* orthorhombic titanium disilicide (TiSi2) [No. 70], Au solute, Δμi ≤ 0 and vacancy E_f ≥ 0 as the only bounds on the rich limits, no limits from other compounds: optB86b-vdW on r2SCAN geometries (remark: not checked against measurements) equilibrium activation energy of diffusion as an interstitial, from its most stable site (Ti-rich) 3.28 eV, equilibrium activation energy of diffusion as an interstitial, from its most stable site (Si-rich) 2.78 eV